DFT results

compound & space group & functional & remark & Hill shear modulus [GPa] & isotropic Young's modulus in the Voigt–Reuss–Hill (VRH) scheme [GPa] & c11 [GPa] & c12 [GPa] & c13 [GPa] & c33 [GPa] \\
\hline
N6 V1 Zr5 & #164 & PET-OMAD-S (machine-learned potential) & not the ground state & 131.3 & 335.1 & 404.9 & 149.2 & 189.0 & 377.9 \\
Pd1 Si2 Zr6 & #189 & PET-MAD-S 1.6 (machine-learned potential) & - & 50.39 & 131.2 & 181.2 & 59.21 & 93.98 & 135.8 \\